[r2SCAN+D4] Sr2CaSbBr3 [P4/mmm]: ⟨ε∞⟩ = 4.366, n∞ (orientational average) = 2.090
[DFT-r2SCAN] Y2Ag2Te3Se [Cm] (remark: doubtful): ⟨ε∞⟩ = 9.242, n∞ (orientational average) = 3.040
[DFT-r2SCAN] Fr4K2I5Br [C2/m]: ⟨ε∞⟩ = 2.698, n∞ (orientational average) = 1.643
[DFT-r2SCAN] Cs2SnCl2Br2 [I4/mmm]: ⟨ε∞⟩ = 3.649, n∞ (orientational average) = 1.910
[DFT-PBEsol] SbVO4 [C2]: ⟨ε∞⟩ = 4.634, n∞ (orientational average) = 2.153
[r2SCAN+D3(BJ)-ATM] Li2AlRhO4 [P2/m]: ⟨ε∞⟩ = 4.348, n∞ (orientational average) = 2.085
[DFT (LDA)] Al3BN4 [P-43m], +0.5% biaxial strain in the (110) plane: ⟨ε∞⟩ = 4.807, n∞ (orientational average) = 2.192
[DFT-PBEsol] SrH4O2BrCl [Cm]: ⟨ε∞⟩ = 2.498, n∞ (orientational average) = 1.581
[AM05] GaTaO4 [F-43m], on the lattice of GaVO4: ⟨ε∞⟩ = 2.313, n∞ (orientational average) = 1.521, birefringence Δn (ne − no) = 0.000
[DFT-r2SCAN] BaSr3Ca2S6 [Cm]: ⟨ε∞⟩ = 4.426, n∞ (orientational average) = 2.104
[DFT-PBEsol] Cs2PbSe2O8 [R-3m]: ⟨ε∞⟩ = 3.386, n∞ (orientational average) = 1.840, birefringence Δn (ne − no) = -0.084
[DFT-PBEsol] Mg2AsP3 [C2] (remark: doubtful): ⟨ε∞⟩ = 9.866, n∞ (orientational average) = 3.141
[DFT-PBEsol] SnGe3RuP4 [P1] (remark: doubtful): ⟨ε∞⟩ = 19.07, n∞ (orientational average) = 4.367
[DFT-r2SCAN] AgAuSrSnCl6 [R3]: ⟨ε∞⟩ = 3.636, n∞ (orientational average) = 1.907
[DFT-r2SCAN] AgCuAl2Te4 [I-4], +3% biaxial strain in the (100) plane, other dimensions held (remark: doubtful): ⟨ε∞⟩ = 8.241, n∞ (orientational average) = 2.871
[DFT-PBEsol] Bi2O2S [Pnnm], at 8 GPa (remark: doubtful): ⟨ε∞⟩ = 11.32, n∞ (orientational average) = 3.365
[HLE16] BiInO3 [Pnma]: ⟨ε∞⟩ = 5.093, n∞ (orientational average) = 2.257
[DFT-PBEsol] Cs2AgTaSe4 [Fddd]: ⟨ε∞⟩ = 4.579, n∞ (orientational average) = 2.140
[HLE16] rhombohedral LaGaO3 [R-3c]: ⟨ε∞⟩ = 5.558, n∞ (orientational average) = 2.357, birefringence Δn (ne − no) = -0.085
[DFT-PBEsol] Sr2CdPbTe4 [P2/m] (remark: doubtful): ⟨ε∞⟩ = 10.07, n∞ (orientational average) = 3.173
[GAM] Na4PdPtSe4 [Cm] (remark: doubtful): ⟨ε∞⟩ = 7.848, n∞ (orientational average) = 2.801
[r2SCAN+D3(BJ)-ATM] Fr2NbSeI3Cl2 [Cm] (remark: doubtful): ⟨ε∞⟩ = 4.007, n∞ (orientational average) = 2.002
[r2SCAN+D3(BJ)-ATM] Ca2SnS3 [Immm]: ⟨ε∞⟩ = 7.923, n∞ (orientational average) = 2.815
[DFT-PBEsol] Sr2LaTaO6 [C2/m]: ⟨ε∞⟩ = 4.493, n∞ (orientational average) = 2.120
[DFT-PBEsol] SrLuAgSe3 [C2/m] (remark: doubtful): ⟨ε∞⟩ = 8.286, n∞ (orientational average) = 2.878
[DFT-PBEsol] YTlTe2 [R-3m] (remark: doubtful): ⟨ε∞⟩ = 10.72, n∞ (orientational average) = 3.275
[EV93] MgAl2GeO6 [R3], on the lattice of MgAl2SnO6: ⟨ε∞⟩ = 3.441, n∞ (orientational average) = 1.855, birefringence Δn (ne − no) = -0.034
[DFT-PBEsol] Pb3Zn2Te5 [I-4m2] (remark: doubtful): ⟨ε∞⟩ = 11.38, n∞ (orientational average) = 3.374
[DFT-PBEsol] Cs2ThI4Br2 [C2/m]: ⟨ε∞⟩ = 3.692, n∞ (orientational average) = 1.921
[DFT-PBEsol] Cs2KCu3As2 [R-3m]: ⟨ε∞⟩ = 7.259, n∞ (orientational average) = 2.694
[SOGGA11] Rb2NaAuO [P4/mmm] (remark: doubtful): ⟨ε∞⟩ = 4.684, n∞ (orientational average) = 2.164
[DFT-PBEsol] BeCdSi2As4 [I-4] (remark: doubtful): ⟨ε∞⟩ = 12.64, n∞ (orientational average) = 3.555